First-principles data

* hexagonal YAuSi (P6$_3$/mmc): r²SCAN modulus of elasticity in shear 52.4 GPa, E-modulus 135 GPa
* monoclinic CrWSi$_4$N$_8$ (Pm): r²SCAN highest magnetic moment on any atom 0.97 μB, μ$_{0M}$ 0.00 T, min(E$_{non}$-FM) − E$_{FM}$ -48 meV per magnetic atom
* rhombohedral HfNi$_2$CdSb$_2$ (R3m): GGA-PBEsol calculated E$_{gap}$ 0.00 eV
* trigonal Mg$_2$CdAs$_2$ (P3m1): HSE calculated E$_g$^dir 0.95 eV, ρ$_{calc}$ 4.75 g/cm3
* trigonal SrMnIrO$_6$ (P312): r²SCAN+U ρ$_{calc}$ 5.97 g/cm3
* monoclinic GaCrSe$_3$ (C2/m): GGA-PBE highest magnetic moment on any atom 2.77 μB, μ$_{0M}$ 0.00 T, min(E$_{non}$-FM) − E$_{FM}$ -12 meV per magnetic atom
* Fe5O3Br9 (Cm): r²SCAN+U+rVV10 ρ$_{calc}$ 3.61 g/cm3, E$_{hull}$ (compound itself excluded from the hull) 157 meV per atom
* monoclinic Ca$_2$TiRuO$_6$ (P2$_1$/c): r²SCAN magnetic moment 0.20 μ_B/atom
* monoclinic Li$_3$Tl$_2$CuFe$_2$Se$_6$ (P2): r²SCAN ρ$_{calc}$ 5.46 g/cm3, E$_{hull}$ (compound itself excluded from the hull) 52 meV per atom, cohesive energy per atom 3.37 eV per atom
* rhombohedral KOsO$_3$ (R$\bar{3}$): r²SCAN ρ$_{calc}$ 6.21 g/cm3, cohesive energy per atom 4.90 eV per atom
* rhombohedral PbTiO$_3$ (R$\bar{3}$): HSE calculated E$_{gap}$ 3.04 eV
* beta-TeO$_3$: GGA-PBE modulus of elasticity in shear 95 GPa, E-modulus 212 GPa
* La2Co2Ni5B6 (C2/m): GGA-PBE ΔH$_f$ -0.38 eV per atom
* trigonal PbCdSe$_2$ (P3m1), treated as non-magnetic: r²SCAN+rVV10 ρ$_{calc}$ 6.75 g/cm3, cohesive energy per atom 3.11 eV per atom
* triclinic K$_5$Cu$_4$O$_7$(O$_2$) (P1): r²SCAN ρ$_{calc}$ 3.15 g/cm3, E$_{hull}$ (compound itself excluded from the hull) 99 meV per atom, cohesive energy per atom 3.59 eV per atom, electronic density of states at the Fermi level N(E$_F$) 0.23 per eV per atom
* tetragonal Rb$_4$I$_3$ (I4/mmm): r²SCAN+rVV10 ΔH$_f$ -1.41 eV per atom
* tetragonal TiVC$_2$ (I4$_1$/amd): r²SCAN volume 9.5 Å³/atom
* hexagonal BaPd$_5$ (P6/mmm): GGA-PBE ΔH$_f$ -0.35 eV per atom
* tetragonal Mn$_4$FeNi$_5$ (P4/m): r²SCAN ρ$_{calc}$ 7.69 g/cm3, E$_{hull}$ (compound itself excluded from the hull) 40 meV per atom, cohesive energy per atom 4.30 eV per atom, electronic density of states at the Fermi level N(E$_F$) 0.61 per eV per atom
* hexagonal MgHfS$_2$ (P6$_3$/mmc): r²SCAN ρ$_{calc}$ 6.46 g/cm3, E$_{hull}$ (compound itself excluded from the hull) 150 meV per atom, cohesive energy per atom 5.03 eV per atom
* rhombohedral NiOsF$_6$ (R$\bar{3}$): r²SCAN+U ΔH$_f$ -2.03 eV per atom
* CsCoS2 (I-42d): r²SCAN magnetic moment 0.00 μ_B/atom
* orthorhombic BaCdO$_2$ (Pnma): an optimally tuned hybrid (PBE-based, with a spin-orbit correction) calculated E$_g$,dir − E$_g$,fund (OT hybrid functional) 0.10 eV
* tetragonal LiMnVO$_4$ (I$\bar{4}$): r²SCAN+U ΔH$_f$ -2.32 eV per atom
* trigonal Sn$_2$TeS$_6$ (P$\bar{3}$1m): GGA-PBE magnetic moment 0.00 μ_B/atom
* Cs3AlF6 (R-3): r²SCAN ρ$_{calc}$ 4.51 g/cm3, cohesive energy per atom 4.50 eV per atom
* monoclinic LiNiF$_4$ (C2): r²SCAN+U magnetic moment 0.00 μ_B/atom
* orthorhombic Gd$_2$MnAu$_2$ (Immm): r²SCAN ΔH$_f$ -0.62 eV per atom
* tetragonal RbCr$_2$F$_6$ (P4$_1$22): r²SCAN+U ΔH$_f$ -2.96 eV per atom
* SrCu2S2 (C2/m): HSE calculated E$_g$^dir 2.14 eV
* cubic CdSc$_2$S$_4$ (Fd$\bar{3}$m): an optimally tuned hybrid (PBE-based, with a spin-orbit correction) calculated E$_g$,dir − E$_g$,fund (OT hybrid functional) 0.00 eV
* hexagonal GdNbC$_2$ (P6$_3$/mmc): r²SCAN highest magnetic moment on any atom 7.03 μB, μ$_{0M}$ 1.50 T, absolute value of the spin polarization at E$_F$ 0.0 %, min(E$_{non}$-FM) − E$_{FM}$ 18.5 meV per magnetic atom